Crystal, Space group, System, Theory, Remark, Reduction of the lattice thermal conductivity at 300 K [%], Added thermal resistivity at 300 K [m K/kW]
zinc-blende BP, #216, "H at an interstitial site, N_defect = 1e20 cm^-3, charge state -1, free-carrier scattering omitted", r2SCAN + T-matrix and Boltzmann transport, this method missed its lab check on dopants that give free carriers, 38, 1.3